RhPt (I41/amd)
functional: r²SCAN
permittivity at 633 nm (ε1): -33
permittivity at 633 nm (ε2): 28